Calculated properties

Within ωB97M-V//ωB97X-D3(BJ), the gas-phase dissociation SiCpMe2⁺ → SiMe2 + Cp⁺ (remark: not checked against measurements) is found to have an E_diss at 0 K of 4.82 eV.

the reaction Si2H6* → SiH3SiH2* + H* on Mo(110) precovered with 8.9 Cl per nm² (1.12 nm² cell) was studied in r²SCAN+rVV10//rev-vdW-DF2 (remark: the same calculation in rev-vdW-DF2 missed its lab check on clean surfaces' barriers; the layer rearranges into a higher form than its reference, and a lower one may exist; the barrier may be far too high, as the top wasn't joined to the reactant; getting through the layer probably has a higher barrier; no saddle, as the path falls straight to the products), where its highest energy on the proposed pathway, relative to the vapor-phase reactant equals 0.13 eV.

Pb on Si's site in zinc-blende GeSi [F-43m] (with the pure elements as reservoirs) was studied in HSE06 hybrid DFT (remark: not checked against measurements), where its defect formation energy with EF halfway between the VBM and CBM equals 1.10 eV, its defect charge state q (EF at midgap) equals 0.00 e and its formation energy at the VBM for charge state 0 equals 1.10 eV.

Ca and Hf co-doped wurtzite AlN (12.5% and 12.5% of cation sites, respectively) (fully relaxed, single Al₃₆Ca₆Hf₆N₄₈ SQS) was studied in r²SCAN+rVV10 (remark: not checked against measurements), where its a-axis lattice parameter equals 3.257 Å and its unit-cell parameter c equals 5.075 Å.

Within ωB97M-V//ωB97X-D3(BJ), gaseous RuCl2 (name: ruthenium dichloride) is found to have a Ru 4d contribution to the hole orbital after ionisation without geometry relaxation of 100 % and an RMS radius of the orbital vacated by vertical ionization of 1.0 Å.

The point defect Na(Al) in wurtzite aluminum nitride [P6₃mc] was studied in HSE06 hybrid DFT, where its ZPL (e⁻ capture at q = -1) equals 3.78 eV, its relaxation energy for electron capture in charge state -1 equals 0.80 eV, its mean energy of the phonons coupled to electron capture by a center of charge -1 equals 78 meV, its HR factor S, lower limit (e⁻ capture, charge state -1) equals 10.3, its classical electron capture barrier ΔEb (initial charge -1) equals 2.76 eV and its PL peak position for radiative electron capture by the -1 charge state equals 2.98 eV.

Within G₀W₀@r²SCAN + r²SCAN relaxation energies, the point defect Ba(Ge) in ordered Ge₀.₂₅Si₀.₇₅ [P4̄m2] (chemically ordered alloy) (remark: not converged with the cell's size; not checked against measurements) is found to have a charge-state transition level (0/-1) referenced to the VBM of 0.64 eV.

Within HSE06 on r²SCAN geometries, an O atom (bonded to 1 In, 1 Ga and 1 Zn; to 1 In, 2 Ga and 1 Zn without the defect; 3.52 Å from the defect) at interstitial H (charge -1; as H on metal; nearest metals Ga at 1.7 Å, Zn at 2.0 Å, Zn at 2.4 Å, Zn at 2.8 Å and Zn at 3.2 Å) in amorphous In-Ga-Zn oxide (In:Ga:Zn = 2:1:3) (remark: such values missed their lab check; a learned potential made the glass; usually not the lowest form at this charge) is found to have a C_Q(¹⁷O) of 3.54 MHz.

Within r2SCAN meta-GGA, Ge:Bi (Fd-3m, 3.12 at.% substitutional, N_Bi = 1.4×10²¹ cm⁻³) (periodic array of neutral dopants, at the undoped r2SCAN lattice, conduction band edge taken at L) (remark: not checked against measurements) is found to have a spin-orbit correction to the Fermi energy measured from the conduction band minimum of the undoped host with rigid bands at the same electron density of 0.000 eV.

Within DFT (PBEsol), the Σ27 (552)[1-10] symmetric tilt grain boundary in bcc Ta (remark: the same calculation in r2SCAN missed its lab check; may depend on the cell's size) is found to have an interfacial energy of the grain boundary of 1.388 J/m^2.

Within harmonic transition-state theory on RPBE//rev-vdW-DF2, the dissociation of adsorbed AlClI into adsorbed AlCl and I on the Al/Ir-terminated IrAl(110) surface (remark: DFT didn't follow the whole path) is found to have a log₁₀ of the forward rate constant kf (s⁻¹) at 200 °C of 10.3, a log₁₀ of the forward rate constant kf (s⁻¹) at 300 °C of 10.6, a log₁₀ of the forward rate constant kf (s⁻¹) at 400 °C of 10.8 and a log10 of the reverse reaction rate per site in s⁻¹ at unit coverages and 300 °C of 6.5.

the dipolar dissociation (DD) channel e⁻ + TeH(SH) → [SH]⁻ + [TeH]⁺ + e⁻ (gas phase) was studied in PBE0-D3(BJ)//ωB97X-D3(BJ) (remark: not checked against measurements), where its thermochemical reaction threshold ΔE(0 K) equals 9.03 eV.